Task: estimate the Boltzmann transport at a constant relaxation time (r2SCAN's bands fitted to HSE06's, with spin-orbit coupling) result for tetragonal Ag2BeSiTe4 in I-4, no. 82 (temperature: 600, bands: hse06, doping: 19).
Answer: CRTA Seebeck coefficient α at nh = 10¹⁹ cm⁻³ and T = 600 K 324 μV/K, hole conductivity effective mass at 600 K and a carrier concentration of 10¹⁹ cm⁻³ 0.48 m0, Nv*K* for 10¹⁹ holes/cm³ at T = 600 K 1.5, p-type power factor maximised over carrier concentration at 600 K for a 10 fs scattering time 21.7 μW/(cm K²), doping-optimized p-type power factor along the most favorable axis at 600 K for a 10 fs scattering time 22.3 μW/(cm K²) and p-type power factor anisotropy at 600 K (best-axis peak over worst-axis value at the same doping) 1.1

Q: What does Boltzmann transport at a constant relaxation time (r2SCAN's bands fitted to HSE06's, with spin-orbit coupling) give for rhombohedral strontium bismuth telluride SrBi2Te4 in R-3m, no. 166 (temperature: 600, bands: hse06, doping: 19)?
A: The CRTA Seebeck coefficient α at nh = 10¹⁹ cm⁻³ and T = 600 K is 328 μV/K, the hole conductivity effective mass at 600 K and a carrier concentration of 10¹⁹ cm⁻³ is 1.01 m0, the Nv*K* for 10¹⁹ holes/cm³ at T = 600 K is 0.8, the p-type power factor maximised over carrier concentration at 600 K for a 10 fs scattering time is 8.1 μW/(cm K²), the doping-optimized p-type power factor along the most favorable axis at 600 K for a 10 fs scattering time is 10.7 μW/(cm K²) and the p-type power factor anisotropy at 600 K (best-axis peak over worst-axis value at the same doping) is 3.8.

Q: What does Boltzmann transport at a constant relaxation time (r2SCAN's bands fitted to HSE06's, with spin-orbit coupling) give for orthorhombic Cu3TaTe2Se2 in Cmm2, no. 35 (temperature: 600, bands: hse06, doping: 19)?
A: The CRTA Seebeck coefficient α at nh = 10¹⁹ cm⁻³ and T = 600 K is 296 μV/K, the hole conductivity effective mass at 600 K and a carrier concentration of 10¹⁹ cm⁻³ is 0.54 m0, the Nv*K* for 10¹⁹ holes/cm³ at T = 600 K is 0.9, the p-type power factor maximised over carrier concentration at 600 K for a 10 fs scattering time is 12.2 μW/(cm K²), the doping-optimized p-type power factor along the most favorable axis at 600 K for a 10 fs scattering time is 34.0 μW/(cm K²) and the p-type power factor anisotropy at 600 K (best-axis peak over worst-axis value at the same doping) is 3.4.

Q: What does Boltzmann transport at a constant relaxation time (r2SCAN's bands fitted to HSE06's, with spin-orbit coupling) give for rhombohedral lead tin telluride PbSnTe2 in R-3m, no. 166 (temperature: 600, bands: hse06, doping: 19)?
A: The CRTA Seebeck coefficient α at nh = 10¹⁹ cm⁻³ and T = 600 K is 221 μV/K, the hole conductivity effective mass at 600 K and a carrier concentration of 10¹⁹ cm⁻³ is 0.09 m0, the Nv*K* for 10¹⁹ holes/cm³ at T = 600 K is 8.5, the p-type power factor maximised over carrier concentration at 600 K for a 10 fs scattering time is 113.8 μW/(cm K²), the doping-optimized p-type power factor along the most favorable axis at 600 K for a 10 fs scattering time is 117.6 μW/(cm K²) and the p-type power factor anisotropy at 600 K (best-axis peak over worst-axis value at the same doping) is 1.1.